Calculated properties

Q: What does HSE06 on r²SCAN+rVV10 geometries give for ZrO2 with the monoclinic P21/c structure and 12.5% cationic substitution by Ce (εxx = εyy = 0% referred to the polar phase's (001) plane, this phase's own lowest-energy orientation, one SQS realization, Zr28Ce4O64) (remark: not checked against measurements)?
A: The highest filled level relative to the polar Pca21 film's (aligned at the anions) is -0.11 eV and the lowest empty level relative to the polar Pca21 film's (aligned at the anions) is 0.09 eV.

Q: What does HSE06 on r²SCAN+rVV10 geometries give for antipolar orthorhombic (Pbca) HfO2 doped with 6.25 cat.% Mg, charge-compensated by oxygen vacancies on 3.12% of the O sites (εxx = εyy = -2% referred to the polar phase's (001) plane, this phase's own lowest-energy orientation, one SQS realization, Hf30Mg2O62) (remark: not checked against measurements)?
A: The highest filled level relative to the polar Pca21 film's (aligned at the anions) is -0.17 eV and the lowest empty level relative to the polar Pca21 film's (aligned at the anions) is -0.04 eV.

Task: estimate the HSE06 on r²SCAN+rVV10 geometries result for P21/c Hf0.5Zr0.5O2 with 12.5% of the cations replaced by Gd, charge-balanced by O vacancies at 3.12% site concentration (εxx = εyy = -2% referred to the polar phase's (001) plane, this phase's own lowest-energy orientation, one SQS realization, Hf14Zr14Gd4O62) (remark: not checked against measurements; 4f levels left out).
Answer: highest filled level relative to the polar Pca21 film's (aligned at the anions) -0.09 eV and lowest empty level relative to the polar Pca21 film's (aligned at the anions) -0.19 eV

Q: What does HSE06 on r²SCAN+rVV10 geometries give for polar orthorhombic HfO2 with Sn substituting for 6.25% of the cations (εxx = εyy = -2% referred to the polar phase's (001) plane, this phase's own lowest-energy orientation, one SQS realization, Hf30Sn2O64) (remark: not checked against measurements)?
A: The highest filled level relative to the polar Pca21 film's (aligned at the anions) is -0.06 eV and the lowest empty level relative to the polar Pca21 film's (aligned at the anions) is -0.16 eV.

Q: What does HSE06 on r²SCAN+rVV10 geometries give for substoichiometric polar Pca2_1 Hf0.5Zr0.5O2 with uncompensated oxygen vacancies occupying 1.56% of the O sublattice (εxx = εyy = -2% referred to the polar phase's (111) plane, this phase's own lowest-energy orientation, one SQS realization, Hf16Zr16O63) (remark: not checked against measurements)?
A: The highest filled level relative to the polar Pca21 film's (aligned at the anions) is 0.00 eV and the lowest empty level relative to the polar Pca21 film's (aligned at the anions) is 0.00 eV.

Task: estimate the HSE06 on r²SCAN+rVV10 geometries result for P21/c HfO2 with 6.25% of the cations replaced by Nd, charge-balanced by O vacancies at 1.56% site concentration (εxx = εyy = 0% referred to the polar phase's (001) plane, this phase's own lowest-energy orientation, one SQS realization, Hf30Nd2O63) (remark: not checked against measurements; 4f levels left out).
Answer: highest filled level relative to the polar Pca21 film's (aligned at the anions) -0.06 eV and lowest empty level relative to the polar Pca21 film's (aligned at the anions) 0.11 eV

Q: What does HSE06 on r²SCAN+rVV10 geometries give for centrosymmetric orthorhombic (Pbcn) HfO2 with Be dopants on 3.12% of the metal sites and dopant-compensating vacancies on 1.56% of the O sites (εxx = εyy = +2% referred to the polar phase's (111) plane, this phase's own lowest-energy orientation, one SQS realization, Hf31BeO63) (remark: not checked against measurements)?
A: The highest filled level relative to the polar Pca21 film's (aligned at the anions) is -0.20 eV and the lowest empty level relative to the polar Pca21 film's (aligned at the anions) is 0.01 eV.

Q: What does HSE06 on r²SCAN+rVV10 geometries give for antipolar orthorhombic (Pbca) Hf0.5Zr0.5O2 doped with 6.25 cat.% Er, charge-compensated by oxygen vacancies on 1.56% of the O sites (εxx = εyy = -2% referred to the polar phase's (111) plane, this phase's own lowest-energy orientation, one SQS realization, Hf15Zr15Er2O63) (remark: not checked against measurements; 4f levels left out)?
A: The highest filled level relative to the polar Pca21 film's (aligned at the anions) is -0.10 eV and the lowest empty level relative to the polar Pca21 film's (aligned at the anions) is -0.05 eV.

Q: What does HSE06 on r²SCAN+rVV10 geometries give for the tetragonal P42/nmc phase of ZrO2 with 1.56% of the O sublattice left vacant without charge compensation (in its most stable orientation for a coherent match to the (111) plane of the polar polymorph under 0% biaxial strain, Zr32O63 supercell) (remark: not checked against measurements)?
A: The highest filled level relative to the polar Pca21 film's (aligned at the anions) is 0.23 eV and the lowest empty level relative to the polar Pca21 film's (aligned at the anions) is 0.15 eV.

Task: estimate the HSE06 on r²SCAN+rVV10 geometries result for polar orthorhombic (Pca21) HfO2 with uncompensated vacancies on 3.12% of the O sites (clamped to the polar phase's (111) plane at +2% biaxial strain, in its own lowest orientation, Hf32O62 cell) (remark: not checked against measurements).
Answer: highest filled level relative to the polar Pca21 film's (aligned at the anions) 0.01 eV and lowest empty level relative to the polar Pca21 film's (aligned at the anions) 0.00 eV

Task: estimate the HSE06 on r²SCAN+rVV10 geometries result for the polar Pca2₁ phase of HfO2 with 6.25 cat.% Y and compensating vacancies on 1.56% of O sites (εxx = εyy = -3% referred to the polar phase's (001) plane, this phase's own lowest-energy orientation, one SQS realization, Hf30Y2O63) (remark: not checked against measurements).
Answer: highest filled level relative to the polar Pca21 film's (aligned at the anions) -0.15 eV and lowest empty level relative to the polar Pca21 film's (aligned at the anions) -0.08 eV

Task: estimate the HSE06 on r²SCAN+rVV10 geometries result for the polar Pca2₁ phase of Hf0.5Zr0.5O2 with 6.25 cat.% Ba and compensating vacancies on 3.12% of O sites (εxx = εyy = +2% referred to the polar phase's (111) plane, this phase's own lowest-energy orientation, one SQS realization, Hf15Zr15Ba2O62) (remark: not checked against measurements; the polar phase is strongly distorted; the best-oriented polar phase is strongly distorted).
Answer: highest filled level relative to the polar Pca21 film's (aligned at the anions) 0.00 eV and lowest empty level relative to the polar Pca21 film's (aligned at the anions) 0.00 eV

Task: estimate the HSE06 on r²SCAN+rVV10 geometries result for antipolar orthorhombic (Pbca) ZrO2 doped with 12.5 cat.% Gd, charge-compensated by oxygen vacancies on 3.12% of the O sites (εxx = εyy = +2% referred to the polar phase's (001) plane, this phase's own lowest-energy orientation, one SQS realization, Zr28Gd4O62) (remark: not checked against measurements; a more distorted form of the stress-free polar phase is lower; 4f levels left out).
Answer: highest filled level relative to the polar Pca21 film's (aligned at the anions) -0.07 eV and lowest empty level relative to the polar Pca21 film's (aligned at the anions) 0.18 eV

Q: What does HSE06 on r²SCAN+rVV10 geometries give for Hf0.5Zr0.5O2 with the monoclinic P21/c structure and 12.5% cationic substitution by Ti (εxx = εyy = 0% referred to the polar phase's (001) plane, this phase's own lowest-energy orientation, one SQS realization, Hf14Zr14Ti4O64) (remark: not checked against measurements)?
A: The highest filled level relative to the polar Pca21 film's (aligned at the anions) is -0.06 eV and the lowest empty level relative to the polar Pca21 film's (aligned at the anions) is 0.03 eV.

Q: What does HSE06 on r²SCAN+rVV10 geometries give for Hf0.5Zr0.5O2 in the tetragonal P42/nmc structure with Mg replacing 6.25% of the cations, charge-balanced by vacancies on 3.12% of the O sites (εxx = εyy = -2% referred to the polar phase's (111) plane, this phase's own lowest-energy orientation, one SQS realization, Hf15Zr15Mg2O62) (remark: not checked against measurements; the tetragonal cell is distorted, and is tetragonal only on average)?
A: The highest filled level relative to the polar Pca21 film's (aligned at the anions) is -0.17 eV and the lowest empty level relative to the polar Pca21 film's (aligned at the anions) is 0.16 eV.

Task: estimate the HSE06 on r²SCAN+rVV10 geometries result for cation-codoped polar orthorhombic HfO2 containing La (6.25% of cation sites) and Ta (6.25% of cation sites) (εxx = εyy = -2% referred to the polar phase's (001) plane, this phase's own lowest-energy orientation, one SQS realization, Hf28La2Ta2O64) (remark: not checked against measurements).
Answer: highest filled level relative to the polar Pca21 film's (aligned at the anions) -0.05 eV and lowest empty level relative to the polar Pca21 film's (aligned at the anions) -0.07 eV